Computed values

formula; case; functional; remark; piezoelectric charge constant d31 [pm/V]; piezoelectric charge constant d32 [pm/V]; piezoelectric charge constant d15 [pm/V]; piezoelectric charge constant d24 [pm/V]
Hf₀.₂₅Zr₀.₇₅O₂:Al (Pca2₁, 12.5% cation-site substitution, 3.12% of O sites vacant for charge balance); fully relaxed (zero stress), one Zr₂₁Hf₇Al₄O₆₂ SQS realization, single ferroelectric domain, Voigt axes 1 ∥ long lattice vector and 3 ∥ P counted from fluorite; r²SCAN+rVV10; "not checked against measurements; a more distorted form of the stress-free polar phase is lower"; -5.7; -2.5; -2.9; 6.8
Hf₀.₅Zr₀.₅O₂:Ag (Pca2₁, 6.25% cation-site substitution, 4.69% of O sites vacant for charge balance); fully relaxed (zero stress), one Hf₁₅Zr₁₅Ag₂O₆₁ SQS realization, single ferroelectric domain, Voigt axes 1 ∥ long lattice vector and 3 ∥ P counted from fluorite; r²SCAN+rVV10; not checked against measurements; 4.0; -4.9; 3.8; 12.9